DFT results

crystal & space group & functional & number of electrons in occupied 4p states per Rb atom & rubidium 4p band centre (filled states only, valence band top at zero) [eV] & number of electrons in occupied 5d states per Ce atom & number of electrons in occupied 4f states per Ce atom & cerium 4f band centre (filled states only, valence band top at zero) [eV] & number of electrons in occupied 3d states per Sc atom \\
\hline
Rb4Ce3ScSe8 (rubidium cerium scandium selenide) & R-3m & r²SCAN+rVV10 & 6.0 & -11.82 & 1.7 & 1.2 & -0.26 & 1.5 \\